Computed values

compound	case	functional	remark	intrinsic activation energy (adsorbed state to transition state) [eV]	saddle-point energy relative to the reactant asymptote [eV]	reverse barrier [eV]	overall energy barrier (largest rise from any state to a subsequent one) [eV]
bare Si(100), with buckled dimers (p(2×2))	reaction ZrCl4 → ZrCl3* + Cl* (dissociative adsorption), 1.18 nm² cell	rev-vdW-DF2//r²SCAN+rVV10	r2SCAN+rVV10 missed its lab check on barriers; a higher saddle may lie on the way; the saddle covers only a later part of the step	0.07	-1.50	0.06	0.07